Simulation summary

Calculations on a short-circuited WN(0001)/Zn0.67Mg0.33O(0001)/WN(0001) capacitor with a wurtzite film and N-terminated electrodes (8-cation-plane film, minority cations ordered in zigzag chains, NiAs-prototype WN strained to the film's in-plane lattice, idealized abrupt single-domain geometry, layer index increasing along P) with r²SCAN+rVV10 (remark: not checked against measurements; an electrode reconstructed) yield a DOS(EF) of cation plane 1 of 0.26 per eV per cation, a DOS(EF) of cation plane 2 of 0.35 per eV per cation, a DOS(EF) of cation plane 3 of 0.093 per eV per cation, a DOS(EF) of cation plane 4 of 0.028 per eV per cation, a DOS(EF) of cation plane 5 of 0.0097 per eV per cation and a DOS(EF) of cation plane 6 of 0.0060 per eV per cation.
Calculations on the Ir(111)/wz-Al0.67Sc0.33N(0001)/Ir(111) heterostructure under short-circuit conditions (8 cation planes thick, ordered alloy with zigzag chains of the rarer cation, fcc Ir strained to fit the film, abrupt single-domain model, polarized from bottom to top, with one N vacancy in the outermost layer at the bottom interface, one per 55 Å², neutral cell, planes counted from the interface that the polarization points away from) with r²SCAN+rVV10 (remark: not checked against measurements) yield a DOS(EF) of cation plane 1 of 0.039 per eV per cation, a DOS(EF) of cation plane 2 of 0.0029 per eV per cation, a DOS(EF) of cation plane 3 of 0.00055 per eV per cation, a DOS(EF) of cation plane 4 of 9.8e-05 per eV per cation, a DOS(EF) of cation plane 5 of 0.00025 per eV per cation and a DOS(EF) of cation plane 6 of 0.00097 per eV per cation.
With r²SCAN+rVV10, we obtain for a tetragonal PbZr0.5Ti0.5O3(001) thin film (space group P4mm) with iridium (001) top and bottom electrodes shorted together (17 cation planes thick, ending in (Zr,Ti)O2, ordered alloy, fcc Ir strained to fit the film, abrupt single-domain model, planes counted from the interface that the polarization points away from) (remark: not checked against measurements) a DOS(EF) of cation plane 1 of 0.049 per eV per cation, a DOS(EF) of cation plane 2 of 0.0031 per eV per cation, a DOS(EF) of cation plane 3 of 0.00066 per eV per cation, a DOS(EF) of cation plane 4 of 0.00013 per eV per cation, a DOS(EF) of cation plane 5 of 2e-05 per eV per cation and a DOS(EF) of cation plane 6 of 7.9e-06 per eV per cation.
Calculations on a shorted capacitor of wurtzite Zn0.67Mg0.33O (0001) between Mo(110) electrodes (8 cation planes thick, ordered alloy with zigzag chains of the rarer cation, bcc Mo strained to fit the film, single domain, planes counted from the interface that the polarization points away from) with r²SCAN+rVV10 (remark: not checked against measurements; the electrode is strained by up to 5.3%; an interface reacted) yield a DOS(EF) of cation plane 1 of 0.039 per eV per cation, a DOS(EF) of cation plane 2 of 0.0090 per eV per cation, a DOS(EF) of cation plane 3 of 0.0079 per eV per cation, a DOS(EF) of cation plane 4 of 0.0066 per eV per cation, a DOS(EF) of cation plane 5 of 0.0046 per eV per cation and a DOS(EF) of cation plane 6 of 0.0032 per eV per cation.
With r²SCAN+rVV10, we obtain for a zero-bias MIM junction of FE ZrO2(111) (Pca2_1) with Ru(0001) on both sides (6 cation planes thick, hcp Ru strained to fit the film, abrupt single-domain model, polarization counted from cubic fluorite, with 1/2 O added and 1/2 H added for each outermost cation at its top interface, polarized away from the top interface, planes counted from the interface that the polarization points away from) (remark: not checked against measurements) a DOS(EF) of cation plane 1 of 0.012 per eV per cation, a DOS(EF) of cation plane 2 of 0.00062 per eV per cation, a DOS(EF) of cation plane 3 of 4.7e-05 per eV per cation, a DOS(EF) of cation plane 4 of 0.00026 per eV per cation, a DOS(EF) of cation plane 5 of 0.0048 per eV per cation and a DOS(EF) of cation plane 6 of 0.099 per eV per cation.
Calculations on a zero-bias MIM junction of FE Hf0.5Zr0.5O2(001) (Pca2_1) with W(110) on both sides (thickness 8 cation planes, ordered alloy, bcc W electrodes strained onto the film, abrupt single-domain, P with respect to cubic fluorite, polarized bottom→top, an extra O atom sitting between cation planes 3 and 4 counted from the bottom, one per 79 Å², no net cell charge, planes counted from the interface the polarization points away from) with r²SCAN+rVV10 (remark: not checked against measurements) yield a DOS(EF) of cation plane 1 of 0.10 per eV per cation, a DOS(EF) of cation plane 2 of 0.0054 per eV per cation, a DOS(EF) of cation plane 3 of 0.00027 per eV per cation, a DOS(EF) of cation plane 4 of 2e-05 per eV per cation, a DOS(EF) of cation plane 5 of 5.2e-05 per eV per cation and a DOS(EF) of cation plane 6 of 0.00062 per eV per cation.
With r²SCAN+rVV10, we obtain for a tetragonal PbZr0.5Ti0.5O3(001) thin film (space group P4mm) with aluminum (001) top and bottom electrodes shorted together (16 cation planes thick, ending in (Zr,Ti)O2 below and PbO above, ordered alloy, fcc Al strained to fit the film, abrupt single-domain model, polarized toward the top interface, planes counted from the interface that the polarization points away from) (remark: not checked against measurements; an electrode reconstructed) a DOS(EF) of cation plane 1 of 0.092 per eV per cation, a DOS(EF) of cation plane 2 of 0.0064 per eV per cation, a DOS(EF) of cation plane 3 of 0.094 per eV per cation, a DOS(EF) of cation plane 4 of 0.00065 per eV per cation, a DOS(EF) of cation plane 5 of 0.012 per eV per cation and a DOS(EF) of cation plane 6 of 3.6e-05 per eV per cation.
Calculations on (001)-oriented polar orthorhombic Hf0.5Zr0.5O2 (space group Pca2_1) between short-circuited oxygen-terminated IrO2(100) electrodes (8 cation planes thick, ordered alloy, rutile IrO2 strained to fit the film, abrupt single-domain model, polarization counted from cubic fluorite, with 1/2 O removed for each outermost cation at its top interface, polarized toward the top interface, planes counted from the interface that the polarization points away from) with r²SCAN+rVV10 (remark: not checked against measurements; an electrode reconstructed; the film became distorted at an interface) yield a DOS(EF) of cation plane 1 of 0.051 per eV per cation, a DOS(EF) of cation plane 2 of 0.0031 per eV per cation, a DOS(EF) of cation plane 3 of 0.00038 per eV per cation, a DOS(EF) of cation plane 4 of 2.5e-05 per eV per cation, a DOS(EF) of cation plane 5 of 1.7e-05 per eV per cation and a DOS(EF) of cation plane 6 of 0.00016 per eV per cation.
Calculations on a shorted Hf0.5Zr0.5O2-based FeCAP (Pca21 phase, (001) orientation) with CoSi2(001) electrodes terminated by silicon (8 cation planes thick, ordered alloy, fluorite-type CoSi2 strained to fit the film, abrupt single-domain model, polarization counted from cubic fluorite, with 1/2 O removed and 1/2 F added for each outermost cation at its top interface, polarized toward the top interface, planes counted from the interface that the polarization points away from) with r²SCAN+rVV10 (remark: not checked against measurements; the electrode is strained by up to 5.1%) yield a DOS(EF) of cation plane 1 of 0.046 per eV per cation, a DOS(EF) of cation plane 2 of 0.0049 per eV per cation, a DOS(EF) of cation plane 3 of 0.00019 per eV per cation, a DOS(EF) of cation plane 4 of 1.4e-05 per eV per cation, a DOS(EF) of cation plane 5 of 2.9e-05 per eV per cation and a DOS(EF) of cation plane 6 of 0.00039 per eV per cation.
Calculations on the Mo(110)/wz-Al0.67Sc0.33N(0001)/Mo(110) heterostructure under short-circuit conditions (8 cation planes thick, ordered alloy with zigzag chains of the rarer cation, bcc Mo strained to fit the film, abrupt single-domain model, with Pt in place of the metal of the electrode's first plane at its top interface, polarized away from the top interface, planes counted from the interface that the polarization points away from) with r²SCAN+rVV10 (remark: not checked against measurements; an electrode reconstructed) yield a DOS(EF) of cation plane 1 of 0.016 per eV per cation, a DOS(EF) of cation plane 2 of 0.0038 per eV per cation, a DOS(EF) of cation plane 3 of 0.00046 per eV per cation, a DOS(EF) of cation plane 4 of 0.00013 per eV per cation, a DOS(EF) of cation plane 5 of 0.00028 per eV per cation and a DOS(EF) of cation plane 6 of 0.0014 per eV per cation.
Calculations on the Al(111)/wz-Al0.67Sc0.33N(0001)/Al(111) heterostructure under short-circuit conditions (8 cation planes thick, ordered alloy with zigzag chains of the rarer cation, fcc Al strained to fit the film, abrupt single-domain model, polarized from bottom to top, with one N vacancy in the layer of cation plane 7 from the bottom, one per 55 Å², neutral cell, planes counted from the interface that the polarization points away from) with r²SCAN+rVV10 (remark: not checked against measurements; an electrode reconstructed) yield a DOS(EF) of cation plane 1 of 0.039 per eV per cation, a DOS(EF) of cation plane 2 of 0.0046 per eV per cation, a DOS(EF) of cation plane 3 of 0.00085 per eV per cation, a DOS(EF) of cation plane 4 of 0.00025 per eV per cation, a DOS(EF) of cation plane 5 of 0.00043 per eV per cation and a DOS(EF) of cation plane 6 of 0.0018 per eV per cation.
Calculations on a zero-bias MIM junction of FE Hf0.5Zr0.5O2(001) (Pca2_1) with Mo(110) on both sides (8 cation planes thick, ordered alloy, bcc Mo strained to fit the film, abrupt single-domain model, polarization counted from cubic fluorite, polarized from bottom to top, with one added H atom in the bottom electrode, one per 79 Å², neutral cell, planes counted from the interface that the polarization points away from) with r²SCAN+rVV10 (remark: not checked against measurements) yield a DOS(EF) of cation plane 1 of 0.079 per eV per cation, a DOS(EF) of cation plane 2 of 0.0052 per eV per cation, a DOS(EF) of cation plane 3 of 0.00028 per eV per cation, a DOS(EF) of cation plane 4 of 2.2e-05 per eV per cation, a DOS(EF) of cation plane 5 of 4.7e-05 per eV per cation and a DOS(EF) of cation plane 6 of 0.00062 per eV per cation.
Calculations on a shorted capacitor of wurtzite Al0.75Y0.25N (0001) between Zr-ended ZrB2(0001) electrodes (8 cation planes thick, ordered alloy with zigzag chains of the rarer cation, AlB2-type ZrB2 strained to fit the film, abrupt single-domain model, planes counted from the interface that the polarization points away from) with r²SCAN+rVV10 (remark: not checked against measurements; the electrode is strained by up to 5.6%) yield a DOS(EF) of cation plane 1 of 0.061 per eV per cation, a DOS(EF) of cation plane 2 of 0.011 per eV per cation, a DOS(EF) of cation plane 3 of 0.0031 per eV per cation, a DOS(EF) of cation plane 4 of 0.00059 per eV per cation, a DOS(EF) of cation plane 5 of 0.00026 per eV per cation and a DOS(EF) of cation plane 6 of 0.0013 per eV per cation.
Calculations on a (001)-oriented LaNiO3/P4mm-KNbO3/LaNiO3 heterostructure with LaO-terminated electrodes under short-circuit boundary conditions (17 cation planes thick, ending in NbO2, cubic perovskite LaNiO3 strained to fit the film, started as one domain, polarity named as it started, planes counted from the interface that the polarization points away from) with r²SCAN+rVV10 (remark: not checked against measurements; the film split into two opposed domains, so its polarization and field are only means) yield a DOS(EF) of cation plane 1 of 0.50 per eV per cation, a DOS(EF) of cation plane 2 of 0.0036 per eV per cation, a DOS(EF) of cation plane 3 of 0.13 per eV per cation, a DOS(EF) of cation plane 4 of 0.0020 per eV per cation, a DOS(EF) of cation plane 5 of 0.16 per eV per cation and a DOS(EF) of cation plane 6 of 0.0030 per eV per cation.